Simulation summary

MgS8Si2Zn3 in #166 by PBEsol => v_L (polycrystal) 6.279 km/s, polycrystalline shear wave velocity 3.243 km/s, θ_D from elastic constants 414.2 K
InAl3Sb4 in I-42m, +2% biaxial strain in the (100) plane by r2SCAN => lattice constant c 12.78 angstrom, mass density 4.519 g/cm³, ⟨d_NN⟩ 2.711 angstrom, min. In–1NN distance 2.839 angstrom, longest In–neighbour distance in the first coordination sphere 2.839 angstrom, ε_zz (z normal to the (100) plane) -1.967 %
MgHfZn6 in P4/mmm by r2SCAN => mass density 7.790 g/cm³, ⟨d_NN⟩ 2.795 angstrom, lattice parameter along the a axis 4.042 angstrom, lattice constant c 7.764 angstrom, mean Hf-site bond distance (CN = 12) 2.830 angstrom
AsCd4Cs2K2P3 in #8 by PBEsol (remark: without LO-TO splitting) => top zone-centre optical mode 298 cm-1
rhombohedral BiFeO3 in #161, biaxially strained by +1% in the (10-10) plane by r2SCAN => lowest optical-branch frequency at the BZ center (negative for an imaginary mode) 75.78 cm-1
Al3PtTiW in #38, uniaxial [010] strain of -2% by r2SCAN => longest W–neighbour distance in the first coordination sphere 3.028 angstrom, average strain perpendicular to the loading direction 0.787 %
CdIn4P4Se in #160 by HSE06 => formation enthalpy -0.41 eV per atom
Cd3O4Sr in #221 by OFR2 => electronic density of states near the Fermi level (within about 0.2 eV) 0.141 states/eV per atom
C2SiTi in #156, under uniaxial strain of -3% in the [0001] direction, other dimensions fixed by HSE06 => ⟨d_NN⟩ 1.895 angstrom, min. Ti–1NN distance 1.943 angstrom, longest Ti–neighbour distance in the first coordination sphere 2.081 angstrom
AgAuCuTaTe4 in #16 by PBEsol => lowest optical-branch frequency at the BZ center (negative for an imaginary mode) 39.84 cm-1
NbTiZn2 in #123, uniaxial [100] strain of -2% by WC => electronic density of states near the Fermi level (within about 0.2 eV) 0.704 states/eV per atom, ⟨v_F⟩ 3.792 10⁵ m/s
CsAuO2 in C2/m by LDA (remark: doubtful: it includes the strain energy of another functional's geometry) => formation enthalpy -0.94 eV per atom
C5Mo2TaW2 in #156 by PBEsol => elastic stiffness constant C33 897.7 GPa, elastic stiffness constant C44 247.9 GPa, Poisson's ratio (Hill) 0.234, v_L (polycrystal) 7.362 km/s, polycrystalline shear wave velocity 4.338 km/s, θ_D from elastic constants 655.2 K
Ca2MoSeO8 in I-4 by r2SCAN => polycrystalline shear wave velocity 3.223 km/s, θ_D from elastic constants 458.4 K
AlNbO6Sn2 in #25 by HSE06 => average volume per atom 12.8 A^3/atom
ordered InP0.2Sb0.8 in #44 by PET-MAD-S 1.6 (machine-learned potential) => lowest optical-branch frequency at the BZ center (negative for an imaginary mode) 38.14 cm-1, Tr(κ_L)/3 at 300 K 9.396 W m-1 K-1, average lattice thermal conductivity of the isotopically pure crystal at 300 K 9.429 W m-1 K-1